- CuVO3 (space group Fmmm): HSE06 calculated band gap 2.20 eV
- Cu2Ga2Te3S (space group C2): HSE06 calculated band gap 1.48 eV
- tetragonal Li2CaPd2 (space group I4/mmm, #139): PBEsol calculated band gap 0.00 eV
- monoclinic Na2ZnGeO4 (space group Pc, #7): HSE06 calculated band gap 4.56 eV